DFT results

DFT-PBEsol predicts that the (11-20) facet of hexagonal NbMoAs2 (P-6m2) (4.8 Å thick film) has a density of states within about 0.2 eV of the Fermi level of 0.700 states/eV per atom.
DFT-PBEsol predicts that a (0001)-oriented film of Te (~12 Å thick, outermost Te replaced by Se) (remark: doubtful) has a density of states within about 0.2 eV of the Fermi level of 0.094 states/eV per atom.